{"compound": "potassium chromite (KCrO2)", "space_group": "C2/m, monoclinic", "system": "Sn-for-Cr substitution, 1 in every 8 substituted", "method": "DFT-PBEsol", "remark": "doubtful: the run may have ended in a false, metastable or unconverged electronic or spin state", "net spin magnetization integrated over the cell [μ_B]": 2}